First-principles data

compound	space group	system	functional	remark	result
aqueous cleavage of the Si-O bond of Si(OSi(OH)3)(OH)2-OSi(OH)3 (a cluster model of SiO2) by HF with H3O⁺	-	explicit solvation by 3 extra waters, 1 molar etchant in preassociated form, associative channel	r²SCAN-D4/SMD//B3LYP-D4	this method missed its lab check; in ωB97M-V/SMD it lies below a neighboring minimum, so is no barrier from that side	Gibbs free energy change from the isolated reactants to the second transition state (hydrogen transfer) at 25 °C 32.6 kJ mol⁻¹; Gibbs free energy of TS3 (H transfer) relative to the separated reactants at 25 °C 31.1 kJ mol⁻¹
Si(111) whose top-layer Si atoms each carry one H	-	etch step (*Si)SiCl3 → *SiCl + SiCl2(g) (SiCl2 leaving; once the site has reacted with 2 HCl), 1.15 nm² supercell	HSE06-D3(BJ)//r²SCAN+rVV10 with a ωB97M-V cluster correction	not checked against measurements	reaction energy to the adsorbed products, before desorption 1.26 eV
the gas-phase reaction SiH3(NiPr2) + NH3 → SiH2(NH2)(NiPr2) + H2	-	-	ωB97M-V//PBE0-D3(BJ)	-	reaction enthalpy change, ΔH<sub>rxn</sub> (298 K) -52.8 kJ mol⁻¹; Gibbs free energy of reaction at 298 K and 1 bar -43 kJ mol⁻¹; Gibbs free energy of reaction at 500 K and 1 bar -37 kJ mol⁻¹; Gibbs free energy of reaction at 700 K and 1 bar -32 kJ mol⁻¹
adsorbed CH<sub>3</sub>O species on the N-terminated (10-11) facet of ε-phase TaN	-	-	rev-vdW-DF2	this method missed its lab check	formation energy taking CH<sub>4</sub>(g), H<sub>2</sub>O(g) and H<sub>2</sub>(g) as reference states -1.16 eV
Ti-substituted Pca2₁ ZrO<sub>2</sub>, 12.5% of cation sites	-	coherently strained (001) film, -2% biaxial, disorder represented by one Zr<sub>28</sub>Ti<sub>4</sub>O<sub>64</sub> quasirandom cell, single ferroelectric domain, 1-axis long, 3-axis parallel to the fluorite-referenced polarization	DFT-PBEsol	not checked against measurements	stiffness coefficient C44 80 GPa; stiffness coefficient C55 89 GPa; stiffness coefficient C66 135 GPa
GaN	-	nitrogen vacancy neighboring substitutional magnesium on the gallium site, charge +2, atom: Ga with 3 N at 1.87 Å, 2.3 Å from the defect	HSE06 ΔSCF on r²SCAN geometries	such values missed their lab check, which had only other elements	Ga 2p binding energy shift with respect to the pristine bulk 1.77 eV
solid Cu2(C6H10)2(C2O4) (C6H10 has SMILES CCC#CCC, C2O4 has SMILES O=C([O-])C(=O)[O-])	-	molecular solid, P21/c, 2 f.u. per primitive cell	rev-vdW-DF2	this method missed its lab check on differences between like compounds; probably too high, as the crystal has no thermal expansion or disorder	subl. entropy (298 K, 1 bar) 303 J/(mol K)
freestanding (110)-oriented film of rocksalt MgO (Fm-3m, 16 cation layers thick)	-	adsorbate-free	r²SCAN+rVV10	not checked against measurements; the k-mesh can miss a band edge	EA (bulk band edge, mean of both faces) 0.08 eV
freestanding (011)-oriented monoclinic HfO<sub>2</sub> (P21/c) thin film with a thickness of 8 cation layers	-	HF adsorbed on both faces, 3 per 37 Å² on each	r²SCAN+rVV10	the same calculation in HSE06 missed its lab check; sensitive to the arrangement of H; the k-mesh can miss a band edge	ionisation potential from the bulk valence band maximum averaged over the two faces 7.83 eV
gas-phase dissociative ionization e⁻ + i-C3F7 → C3F6⁺ + F + 2 e⁻	-	parent molecule: heptafluoroisopropyl radical	ωB97M-V//ωB97X-D3(BJ)	not checked against measurements	thermochemical threshold E<sub>th</sub>(0 K) 13.13 eV
5-layer stack of WS2 in AbA BcB CbC BcB CaC stacking	-	sites labeled bottom to top, uppercase for anions and lowercase for cations	rev-vdW-DF2 with spin-orbit coupling	not checked against measurements	⟨φ⟩_2 − ⟨φ⟩_1 (layer averages of the electrostatic potential at the atoms, numbered from the lowest layer) -51.9 mV; ⟨φ⟩_3 − ⟨φ⟩_2 (layer averages of the electrostatic potential at the atoms, numbered from the lowest layer) -0.9 mV; ⟨φ⟩_4 − ⟨φ⟩_3 (layer averages of the electrostatic potential at the atoms, numbered from the lowest layer) 0.1 mV; ⟨φ⟩_5 − ⟨φ⟩_4 (layer averages of the electrostatic potential at the atoms, numbered from the lowest layer) -67.8 mV
a-InGaZnO<sub>4</sub> (cooling rate 270 K/ps)	-	O atom (bonded to 1 In and 2 Ga; 2.92 Å from the defect) at an O vacancy holding one H (charge +1; as H on metal; the missing O was bonded to 2 In and 2 Ga; nearest metals Ga at 1.8 Å, In at 2.1 Å, Ga at 2.3 Å, In at 2.5 Å and In at 3.6 Å)	LAK on r²SCAN geometries	such values missed their lab check; a learned potential made the glass	¹⁷O C_Q 4.73 MHz
Cp adsorbates on Al<sub>3</sub>Ti(110) with Al termination	-	supercell area of 1.87 nm²	r²SCAN+rVV10//rev-vdW-DF2	not checked against measurements	integral formation energy per adsorbate at 0.5 nm⁻², CH<sub>4</sub>(g)/H<sub>2</sub>(g) references 5.94 eV; integral formation energy per adsorbate at 1.1 nm⁻², CH<sub>4</sub>(g)/H<sub>2</sub>(g) references 5.95 eV; integral formation energy per adsorbate at 1.6 nm⁻², CH<sub>4</sub>(g)/H<sub>2</sub>(g) references 5.96 eV; integral formation energy per adsorbate at 2.1 nm⁻², CH<sub>4</sub>(g)/H<sub>2</sub>(g) references 5.97 eV; integral formation energy per adsorbate at 2.7 nm⁻², CH<sub>4</sub>(g)/H<sub>2</sub>(g) references 6.04 eV; integral formation energy per adsorbate at 3.2 nm⁻², CH<sub>4</sub>(g)/H<sub>2</sub>(g) references 6.12 eV
N<sub>2</sub>* → 2 N* on Mo(321)	-	-	rev-vdW-DF2	-	TS bond distance of the cleaving N–N bond 1.72 Å; ν‡ (magnitude of the imaginary frequency, fixed slab) 540 cm-1; net Bader charge of the adsorbate at the transition state -1.84 e; zero-point energy correction to the forward activation energy -0.04 eV
Ti	P6<sub>3</sub>/mmc, No. 194	vacancy-trapped nitrogen, vacancies in thermal equilibrium, N<sub>2</sub> partial pressure of 1 bar, neglecting compound formation	RPBE on rescaled r²SCAN geometries	not checked against measurements; a site further from the vacancy may bind it more; beyond the dilute limit, so only a formal value	log₁₀ c<sub>eq</sub> (dissolved N atoms per host atom, T = 100 °C) 12.6; log₁₀ c<sub>eq</sub> (dissolved N atoms per host atom, T = 400 °C) 5.3; log₁₀ c<sub>eq</sub> (dissolved N atoms per host atom, T = 800 °C) 2.0
cyclo[CH(O)CHCHCHCH] adsorbed on Rh(111) precovered with 9.9 O per nm²	-	1.01 nm² cell	rev-vdW-DF2	this method missed its lab check on clean surfaces; the layer rearranges into a higher form than its reference, and a lower one may exist; the search may have missed a lower arrangement of the layer	formation energy taking H<sub>2</sub>O(g), CH<sub>4</sub>(g) and H<sub>2</sub>(g) as reference states 6.78 eV; change in adsorption energy relative to the clean surface (positive = weaker binding) 1.98 eV
model native oxide of W: a-WO<sub>3</sub>, 4.1 OH nm⁻²	-	aniline adsorbed, surface cell area 1.46 nm²	r²SCAN+rVV10	not checked against measurements; one patch of a glass that a learned potential made	molecular E<sub>ads</sub>, negative for exothermic adsorption -1.09 eV
rhombohedral LaAlO<sub>3</sub>	-	substitutional silicon on the aluminum site, lowest-energy structure taken separately for each charge	DFT-HSE06	rough, as the host's stress is far from linear; it may have changed its form; not checked against measurements	E<sub>form</sub>(ε<sub>biax</sub> = -2%) − E<sub>form</sub>(ε<sub>biax</sub> = 0), (001) plane, q = +1, E<sub>F</sub> = E<sub>V</sub> -143 meV
free pair of neutral cobalt and palladium atoms	-	energetically most favorable electronic state identified	scalar-relativistic r²SCAN	-	highest occupied molecular orbital energy at a separation of 1.3 Å -4.11 eV; highest occupied molecular orbital energy at a separation of 1.4 Å -4.01 eV; highest occupied molecular orbital energy at a separation of 1.5 Å -3.84 eV; highest occupied molecular orbital energy at a separation of 1.6 Å -3.43 eV; highest occupied molecular orbital energy at a separation of 1.8 Å -3.96 eV; highest occupied molecular orbital energy at a separation of 2 Å -4.44 eV
gaseous GeH2(OMe)2	-	name: dimethoxygermane	ωB97M-V//ωB97X-D3(BJ)	the ion is at best metastable	Ge 4p contribution to the orbital occupied by the extra electron at the optimized anion geometry 48 %; O 2p contribution to the orbital occupied by the extra electron at the optimized anion geometry 26 %; Ge 4s contribution to the orbital occupied by the extra electron at the optimized anion geometry 16 %; H 1s contribution to the orbital occupied by the extra electron at the optimized anion geometry 4 %; √⟨r²⟩ of the excess-electron orbital at the anion's equilibrium structure 1.9 Å
dissociative ionization of gaseous SnFBr<sub>2</sub> into SnFBr + Br⁺ + 2 e⁻ by electron impact	-	-	PBE0-D3(BJ)//ωB97X-D3(BJ)	not checked against measurements	thermochemical threshold E<sub>th</sub>(0 K) 13.15 eV
(101) surface of α-cristobalite SiO<sub>2</sub> with a single-silanol density of 4.9 nm⁻²	-	C atom (in C6H19HfN4; bonded to 3 H and C; one of 2 alike) of the adsorbed product of the step O-Hf(NEtMe)3* + N2H4 → O-Hf(NEtMe)2(NHNH2)* + HNEtMe (earlier: Hf(NEtMe)4 binds at O-H and loses NEtMe as HNEtMe), θ = 0.61 nm⁻²	HSE06 ΔSCF on r²SCAN+rVV10 geometries	not checked against measurements; the product may have lower forms	C 1s photoelectron peak shift on the binding-energy scale, taking C bonded to 3 H and one C in vapor-phase TEMAH as zero -0.16 eV
free pair of neutral zinc and tantalum atoms	-	energetically most favorable electronic state identified	scalar-relativistic r²SCAN	-	highest occupied molecular orbital energy at a separation of 2.4 Å -3.73 eV; highest occupied molecular orbital energy at a separation of 2.6 Å -3.66 eV
perovskite SrZrO3	-	(111) film at +2% biaxial strain, space group P21/c, pseudocubic axes a ≤ b ≤ c	r²SCAN+rVV10	not checked against measurements	unit cell parameter a 4.131 Å; lattice parameter b 4.131 Å; c-axis lattice constant 4.139 Å; V/Z 70.57 Å3; average M–X–M angle between connected octahedra 156.3 degrees; maximum lattice angle deviation from 90° 1.4 degrees